We ran B3LYP-D4/C-PCM with 12 explicit outer waters on the water-solvated [Hg(SO4)(H2O)5] complex (octahedral, singlet, ligand bound by 1 sulfuryl O; ligand, in any protonation state: sulfate) and found that its mean bond length from Hg to the ligand's sulfuryl O is 2.249 Å, its mean mercury–oxygen distance for inner-sphere water ligands is 2.473 Å, its number of hydrogen bonds accepted from the solute by outer-shell water molecules is 9 and its no. of H-bonds accepted from outer H₂O is 9.